{"compound": "Al(CH3)Cl adsorbed on Al/Ru-terminated RuAl(110)", "method": "rev-vdW-DF2", "shortest Al-Ru distance (adsorbate Al, surface Ru) [Å]": 2.45, "shortest Al_ads–Al_surf distance [Å]": 2.94, "shortest Cl-Ru distance (adsorbate Cl, surface Ru) [Å]": 2.53, "d_Al–C of the adsorbed species [Å]": 1.97, "d_C–H of the adsorbed species [Å]": 1.10, "d_Al–Cl of the adsorbed species [Å]": 2.27}